DFT results

compound & space group & system & method & computed E$_{g}$ (direct) [eV] \\
\hline
TaNbO5 & P2/m & +1% biaxial strain in the (100) plane & PBE0@PBE & 4.449 \\